Calculations on ZnGa2GeO6 (R3, No. 146) with r2SCAN yield a net spin moment of 0.00 μ_B/atom.